{"formula": "ZrCu₂Te₃", "sg": "C2/m, #12", "case": "p-type carriers", "xc": "r2SCAN+SOC", "remark": "The undoped crystal's own electrons and holes change the coefficient by 10 μV/K or more up to 10¹⁹ per cm³ at 300 K, up to 10²⁰ at 600 K and up to 10²⁰ at 900 K, and the second set's often at heavier doping and lower temperature too. Those values, of which some even have their sign reversed, hang on the overlap, and on giving electrons and holes the same relaxation time. r2SCAN can close a real gap. HSE06 gives these bands a gap of 0.19 eV", "Seebeck coefficient at 300 K (doping 1e+18 per cm³) [μV/K]": -4, "Seebeck coefficient at 300 K (doping 1e+19 per cm³) [μV/K]": 9, "Seebeck coefficient at 300 K (doping 1e+20 per cm³) [μV/K]": 54, "Seebeck coefficient at 300 K (doping 1e+21 per cm³) [μV/K]": 28}
{"formula": "MgBi₂S₄", "sg": "C2/m, #12", "case": "electron transport", "xc": "r2SCAN+SOC", "Seebeck coefficient at 300 K (doping 1e+18 per cm³) [μV/K]": -562, "Seebeck coefficient at 300 K (doping 1e+19 per cm³) [μV/K]": -364, "Seebeck coefficient at 300 K (doping 1e+20 per cm³) [μV/K]": -168, "Seebeck coefficient at 300 K (doping 1e+21 per cm³) [μV/K]": -10}